Simulation summary

formula; system; theory; remark; log10 of the ratio of the uptake rate on W(110) to that on Si3N4 at 150 °C; log10 of the ratio of the uptake rate on W(110) to that on Si3N4 at 250 °C; log10 of the ratio of the uptake rate on W(110) to that on Si3N4 at 350 °C
clean W(110) vs. a-Si3N4 bearing 4.3 NH2/nm² and 4.3 NH/nm²; initial uptake of tris(acetylacetonato)ruthenium with no inhibitor, precursor partial pressure 10 Pa; transition-state theory on optB88-vdW//r2SCAN+rVV10 (no better than guessing on published processes); "r2SCAN+rVV10 missed its lab check on sticking probabilities; first steps on ideal surfaces, not a film's selectivity; one patch of a glass that a learned potential made; the slab has a lower form; this approach missed its lab check on selectivity; uptake on W(110) may be too high"; 10.5; 10.0; 9.6